SnCdLi2SeSTe2 in Cm by PET-MAD-S 1.6 (machine-learned potential) -> bulk modulus B 31 GPa
Sc4TiO4 in I4/m by DFT (PBEsol) -> bulk modulus B 172 GPa
chalcopyrite silver thioaluminate in I-42d by r2SCAN meta-GGA -> bulk modulus B 71 GPa
CuSrGe3 in I4mm by HSE06 hybrid DFT -> bulk modulus B 67 GPa
AlCu2Rh in P4mm by DFT (PBEsol) -> bulk modulus B 178 GPa
ordered Mg0.25Hg0.5Zn0.25S in P3m1 by DFT (PBEsol) -> bulk modulus B 62 GPa
MgAg2SiSe4 in I-4 by PET-OMat-S (machine-learned potential) -> bulk modulus B 48 GPa
Sn2LaMg in P4/mmm by optPBE-vdW -> bulk modulus B 50 GPa